Simulation summary

- zincblende GaAs: DFT-PBEsol bulk modulus 70 GPa [measured: bulk modulus = 75 GPa (cubic)]
- trigonal Au$_2$AgIn (space group P3m1, trigonal): PET-OMAD-S (machine-learned potential) bulk modulus 109 GPa
- Cs4I3Cl (space group Im-3m): DFT (LDA) bulk modulus 18 GPa
- tetragonal B$_2$NP (space group P-4m2, tetragonal), +4.5% [001] uniaxial strain: DFT-PBEsol bulk modulus 207 GPa
- trigonal ordered Cd$_{0.5}$Mg$_{0.5}$S (space group P3m1, trigonal): DFT-PBEsol bulk modulus 60 GPa
- W2GeSi (space group P-6m2): DFT-PBEsol bulk modulus 224 GPa
- rocksalt LiF, under an applied pressure of 20 GPa: PET-OMAD-S (machine-learned potential) bulk modulus 143 GPa [measured: LiF (rocksalt, Fm-3m) at ambient pressure: bulk modulus = 67.1 GPa (293 K)]
- rhombohedral ordered AlP$_{0.5}$As$_{0.5}$ (space group R3m, rhombohedral): DFT-PBEsol bulk modulus 79 GPa
- NbSiC2 (space group P3m1): PET-MAD-S 1.6 (machine-learned potential) bulk modulus 198 GPa
- α-Sn (space group Fd-3m): DFT-PBEsol bulk modulus 42 GPa [measured: bulk modulus = 42.5 GPa (semiconducting form)]
- Sb4C3 (space group R-3m): PET-OMAD-S (machine-learned potential) bulk modulus 56 GPa
- B3N2P (space group Imm2): PET-OMAD-S (machine-learned potential) bulk modulus 265 GPa
- cubic Laves phase LaAl2 (space group Fd-3m): PET-OMAD-S (machine-learned potential) bulk modulus 62 GPa [measured: bulk modulus = 69 GPa]
- 3R-CuInO$_2$: DFT-PBEsol bulk modulus 135 GPa
- zinc-blende ZnS (space group F-43m), at 12 GPa: DFT-PBEsol bulk modulus 130 GPa [measured: ZnS (zincblende, F-43m) at ambient pressure: bulk modulus = 76.37 GPa]
- WNb3 (space group P4/mmm): DFT-r2SCAN bulk modulus 203 GPa